DFT-PBEsol gives a neutral Fe-on-Hf antisite (next to 12 Fe, 3 Ga and 1 Hf) in Hf3Fe8Ga (space group Cm) (36-atom cell) a density of states within about 0.4 eV of the Fermi level of 0.858 states/eV per atom, a spin polarisation near the Fermi level of -1.50 %, a net spin moment of the cell of 40.67 μB and a largest spin moment on one atom of 2.771 μB.

DFT-HSE06 gives V$_4$Cr$_3$Ga (space group P4/mmm) a density of states within about 0.4 eV of the Fermi level of 0.555 states/eV per atom.

HISS gives Mn at the Ti position in TiNi$_3$Ge$_2$ (space group P6$_3$/mmc) (site fraction 1/6) a density of states within about 0.4 eV of the Fermi level of 0.265 states/eV per atom, a spin polarisation near the Fermi level of 15.11 %, a net spin moment of the cell of 16.84 μB and a largest spin moment on one atom of 4.375 μB.

OFR2 gives Ta2Nb9 (space group C2/m) a density of states within about 0.4 eV of the Fermi level of 1.430 states/eV per atom.

DFT-HSE06 gives Te substituting for P in Y2Rh5P2 (space group P4/mmm) (1 in 8) a density of states within about 0.4 eV of the Fermi level of 0.312 states/eV per atom.

HSEsol gives Ta$_3$Si$_5$C$_8$ (space group Pm) a density of states within about 0.4 eV of the Fermi level of 0.238 states/eV per atom.

r2SCAN+D3(BJ) gives a neutral N interstitial in BaAg3Sb2 (space group P-1) (24-atom cell) a density of states within about 0.4 eV of the Fermi level of 0.207 states/eV per atom.

DFT-HSE06 predicts that Co at the Ir position in Ca$_3$Ir$_4$Si$_4$ (space group I$\bar{4}$2m) (site fraction 1/12) has a density of states within about 0.4 eV of the Fermi level of 0.346 states/eV per atom.